Computed values

| crystal | case | theory | remark | result |
|---|---|---|---|---|
| Si0.5Ge0.5(100)-(2×1), with one H on each dimer atom | etch step (*Ge)2(*SiH)Ge• + HCl(g) → (*Ge)2(*SiH)GeCl + H(g) (the dangling bond taking Cl from HCl), 1.22 nm² cell | transition-state theory on RPBE//r2SCAN+rVV10 | r2SCAN+rVV10 missed its lab check on barriers; one random arrangement of the alloy; semilocal DFT tends to lower or remove radicals' barriers | log10 of the elementary-step rate per free surface site in s⁻¹ from the gas at p = 1 Torr and T = 25 °C -13.5; log10 of the elementary-step rate per free surface site in s⁻¹ from the gas at p = 1 Torr and T = 250 °C -5.8; log10 of the elementary-step rate per free surface site in s⁻¹ from the gas at p = 1 Torr and T = 600 °C -1.5 |
| α-cristobalite SiO₂(101) with a single-silanol density of 4.9 nm⁻² | reaction O-H* + AsCl3 → O-AsCl2* + HCl (first ligand exchange), 1.63 nm² supercell | transition-state theory on r2SCAN+rVV10 | this method missed its lab check on barriers | common logarithm of the reaction rate in s⁻¹ per open site under 1 Torr of reactant gas at 100 °C -4.8; common logarithm of the reaction rate in s⁻¹ per open site under 1 Torr of reactant gas at 200 °C -3.7; common logarithm of the reaction rate in s⁻¹ per open site under 1 Torr of reactant gas at 300 °C -3.0; common logarithm of the reaction rate in s⁻¹ per open site under 1 Torr of reactant gas at 400 °C -2.5; base-10 log of the elementary-step rate constant, in s⁻¹, from the adsorbed initial state at 100 °C -0.2; base-10 log of the elementary-step rate constant, in s⁻¹, from the adsorbed initial state at 200 °C 2.3 |
| β-Si₃N₄(0001) surface with 6.0 NH₂/nm² and 6.0 NH/nm² | reaction N-SiHCl2* + NH2 → N-SiCl2* + NH3 (hydrogen abstraction by a radical; following N-H* + SiHCl3 → N-SiHCl2* + HCl; the grafted Si is bonded to one NH of the surface), 1.50 nm² supercell | transition-state theory on HSE06-D3(BJ)//r2SCAN+rVV10 | not checked against measurements | common logarithm of the reaction rate in s⁻¹ per open site under 1 Torr of reactant gas at 100 °C 4.5; common logarithm of the reaction rate in s⁻¹ per open site under 1 Torr of reactant gas at 200 °C 4.3; common logarithm of the reaction rate in s⁻¹ per open site under 1 Torr of reactant gas at 300 °C 4.1; common logarithm of the reaction rate in s⁻¹ per open site under 1 Torr of reactant gas at 400 °C 4.1; base-10 log of the elementary-step rate constant, in s⁻¹, from the adsorbed initial state at 100 °C 10.6; base-10 log of the elementary-step rate constant, in s⁻¹, from the adsorbed initial state at 200 °C 10.8 |
| a-Al₂O₃ with 7.2 F/nm² | ligand transfer F* + HI → I* + HF, which hands I to a top Al atom (originally bonded to 2 O and 2 F), 1.11 nm² surface cell | transition-state theory on rev-vdW-DF2//r2SCAN+rVV10 | r2SCAN+rVV10 missed its lab check on barriers; a lower path may exist; one patch of a glass that a learned potential made; the barrier may be largely the molecule's release from another site; the surface is metastable, as it has a lower form | log10 of the gas-surface reaction rate per open site in s⁻¹ at 1 Torr and 150 °C, gas phase as the initial state -1.4; log10 of the gas-surface reaction rate per open site in s⁻¹ at 1 Torr and 250 °C, gas phase as the initial state -0.7; log10 of the gas-surface reaction rate per open site in s⁻¹ at 1 Torr and 350 °C, gas phase as the initial state -0.2; log10 of the kinetic constant in s⁻¹ for the adsorbed molecule passing over the barrier at 150 °C 3.0; log10 of the kinetic constant in s⁻¹ for the adsorbed molecule passing over the barrier at 250 °C 4.8; log10 of the kinetic constant in s⁻¹ for the adsorbed molecule passing over the barrier at 350 °C 6.0 |
| clean InAs(110) surface | etch step CF3I(g) → CF3 (on 1 In) + I (on 1 As) (CF3I breaking its C-I bond), 1.57 nm² surface cell | transition-state theory on ωB97M-V//r2SCAN+rVV10 | not checked against measurements | log10 of the gas-surface reaction rate per open site in s⁻¹ at 1 Torr and 25 °C, gas phase as the initial state -11.2; log10 of the gas-surface reaction rate per open site in s⁻¹ at 1 Torr and 250 °C, gas phase as the initial state -5.7; log10 of the gas-surface reaction rate per open site in s⁻¹ at 1 Torr and 600 °C, gas phase as the initial state -2.6; log10 of the kinetic constant in s⁻¹ for the adsorbed molecule passing over the barrier at 25 °C -8.5; log10 of the kinetic constant in s⁻¹ for the adsorbed molecule passing over the barrier at 250 °C 0.6; log10 of the kinetic constant in s⁻¹ for the adsorbed molecule passing over the barrier at 600 °C 5.4 |
| diamond(111) fully terminated by H, one per top-layer C atom | etch step (*C)2CH2 + H(g) → (*C)CH3 + *C• (H• breaking the C-C back bond; once the site has reacted with 1 H2), 0.88 nm² surface cell | transition-state theory on ωB97M-V//r2SCAN+rVV10 with a CCSD(T) cluster correction | this method missed its lab check on barriers; semilocal DFT tends to lower or remove radicals' barriers | log10 of the gas-surface reaction rate per open site in s⁻¹ at 1 Torr and 25 °C, gas phase as the initial state -15.2; log10 of the gas-surface reaction rate per open site in s⁻¹ at 1 Torr and 250 °C, gas phase as the initial state -6.5; log10 of the gas-surface reaction rate per open site in s⁻¹ at 1 Torr and 600 °C, gas phase as the initial state -1.8 |